First-principles data

## CO on a free-standing graphene monolayer, coverage 0.77 per nm², intact
r2SCAN+rVV10 results
minimum non-bonding C···C separation, adsorbate to surface: 3.25 Å
maximum change in C–O bond length upon adsorption: 0.001 Å